Computed values

According to r²SCAN on HSE06 geometries, a missing oxygen atom adjacent to a titanium-for-hafnium substitution in o-hafnium oxide (space group Pca2_1, No. 29) (charge -2, spin 1, on the O site with 4 Hf at a mean 2.18 Å, about C1 symmetry, nucleus: Hf with 6 O at 2.03 to 2.23 Å, 3.72 Å from the atom with the most spin) (remark: the electron may be partly the host's own) has a net spin within the atom's Voronoi cell of 0.025 electrons.